{"compound": "TiHfSe2Te2", "space_group": "P-3m1, #164", "system": "+1% uniaxial strain parallel to [11-20]", "method": "r2SCAN+D3(BJ)", "lattice constant a [Å]": 3.754, "lattice constant c [Å]": 12.71, "density [g/cm³]": 6.805, "mean distance to the nearest neighbour [Å]": 2.718, "shortest distance from Hf to its first shell of neighbours [Å]": 2.841, "longest distance from Hf to its first shell of neighbours [Å]": 2.848}
{"compound": "SrCu2Se2", "space_group": "P-3m1", "method": "HSE06 hybrid DFT", "lattice constant a [Å]": 4.198, "lattice constant c [Å]": 7.026, "density [g/cm³]": 5.771, "mean distance to the nearest neighbour [Å]": 2.630}